{"formula": "Ti(CH3)Cl3(a) + Al(a) → Ti(CH3)Cl2(a) + AlCl(a) on Al3Ti(110) (Al-terminated)", "xc": "harmonic transition-state theory on rev-vdW-DF2", "remark": "this method missed its lab check on barriers", "log10 of the forward rate constant in s⁻¹ (200 °C, per site at unit coverages)": 5.7, "log10 of the forward rate constant in s⁻¹ (300 °C, per site at unit coverages)": 7.0, "log10 of the forward rate constant in s⁻¹ (400 °C, per site at unit coverages)": 8.0, "log10 of the backward rate constant in s⁻¹ (300 °C, per site at unit coverages)": 7.0}